{"formula": "OsCr2O6", "sg": "P42/mnm, #136", "xc": "r2SCAN", "shear modulus [GPa]": 112, "Young's modulus [GPa]": 292}
{"formula": "YCuGa4", "sg": "Cmcm", "xc": "r2SCAN", "shear modulus [GPa]": 34, "Young's modulus [GPa]": 90}
{"formula": "NdSc(BH4)6", "sg": "Fm-3", "xc": "r2SCANh", "density [g/cm³]": 1.43, "energy above competing phases [meV/atom]": -1}
{"formula": "Mo2AlFeNa2O10", "sg": "P-6m2, #187", "xc": "r2SCAN", "shear modulus [GPa]": 29, "Young's modulus [GPa]": 77}
{"formula": "FeF4", "sg": "I41/amd, #141", "xc": "r2SCAN+U", "largest atomic moment [μB]": 4.10, "magnetisation [T]": 0.00, "lead of parallel spins over the best other order [meV per magnetic atom]": -84}
{"formula": "Be2Mn", "sg": "Fd-3m, #227", "case": "(331) face", "xc": "r2SCAN", "surface energy [J/m²]": 2.83}
{"formula": "Co2FeB", "sg": "Pnma, #62", "case": "(001) face", "xc": "r2SCAN", "work function [eV]": 4.57}
{"formula": "NiAs-type MnO", "xc": "r2SCAN+U", "largest atomic moment [μB]": 4.23, "magnetisation [T]": 0.00, "lead of parallel spins over the best other order [meV per magnetic atom]": -130, "measured": "MnO (Fm-3m): ordered moment 4.892 μB (for Mn, bulk)"}
{"formula": "SnMg2F6", "sg": "P-31m, #162", "xc": "r2SCAN", "volume [Å³ per atom]": 13.5}
{"formula": "Sn2Na2Se3", "sg": "Cc, #9", "case": "(20-1) face", "xc": "r2SCAN+rVV10", "remark": "perhaps lowered by a distortion", "surface energy [J/m²]": 0.40}
{"formula": "Sn5CoLi2", "sg": "I212121, #24", "xc": "r2SCAN", "largest atomic moment [μB]": 0.91, "magnetisation [T]": 0.00, "size of the spin polarisation at Fermi level [%]": 0.00, "lead of parallel spins over the best other order [meV per magnetic atom]": -6.2}
{"formula": "Mg2BaTe3", "sg": "Immm, #71", "xc": "r2SCAN", "calculated band gap [eV]": 1.35}